1. C14H26Mo2N3NaO17 [P1]: r2SCAN+U+rVV10 E$_f$ -0.8 eV/atom
2. NiPrGe$_2$ [Cmcm]: r2SCAN average imaginary part of the interband relative permittivity (800–2500 nm) 23
3. RbC$_4$O$_2$N$_2$H$_3$S [C2/m]: r2SCAN E$_f$ -0.6 eV/atom
4. Ba3BiFe2O9 [P-3m1]: HSE06 theoretical bandgap 0.0 eV
5. TlEr [Pm$\bar{3}$m]: r2SCAN E$_f$ -0.4 eV/atom
6. InAgSrBa [Amm2]: r2SCAN 5p orbital population per Ba atom (occupied states) 6.0, band center ε_5p − E$_F$ of occupied Ba states -14.26 eV, 4d orbital population per Ag atom (occupied states) 9.9, band center ε_4d − E$_F$ of occupied Ag states -4.87 eV, 5s orbital population per In atom (occupied states) 1.7, band center ε_5s − E$_F$ of occupied In states -5.26 eV
7. Mg$_4$CaGe$_3$ [P4/mmm]: r2SCAN abs. cross section per particle volume (small sphere in water, 400–700 nm) 7.3 μm²/μm³, abs. cross section per particle volume (small sphere in water, 700–1350 nm) 1.4 μm²/μm³
8. GaPtZrMg [F$\bar{4}$3m]: r2SCAN unscreened free-electron (Drude) plasma energy 5.06 eV, position of the lowest plasmon resonance 13.93 eV, solar absorptivity of the opaque material 45 %, light transmittance τ$_v$ of a 10 nm layer 32 %, average imaginary part of the interband relative permittivity (800–2500 nm) 24
9. Ta$_2$FeSe$_6$ [C2/m]: r2SCAN+rVV10 absolute local spin moment on Fe including SOC 2.54 μB
10. Mo$_2$YSbO$_9$ [C2/c]: r2SCAN shifted to the HSE06 gap E$_{onset}$ (direct absorption, α = 1/μm) 4.34 eV, theoretical absorption onset relative to the band gap 0.12 eV, E$_{onset}$ (direct absorption, α = 10/μm) 4.57 eV, absorption coefficient at 589 nm from direct transitions 0.00 per μm, theoretical maximum power conversion efficiency of a 0.5 μm thick solar cell from direct absorption 0.0 %
11. GaPd$_3$Y$_2$Si$_4$ [P$\bar{4}$m2]: r2SCAN plasma frequency 4.54 eV, v$_F$,rms 6.97 ×10⁵ m/s, bulk resistivity × electron mean free path 17.3 ×10⁻¹⁶ Ω m², smallest principal plasma frequency 3.38 eV, largest intraband plasma frequency 5.02 eV, ρλ product along the best axis 14.8 ×10⁻¹⁶ Ω m²
12. SnPr$_3$ [Pm$\bar{3}$m]: r2SCAN bulk modulus B 47 GPa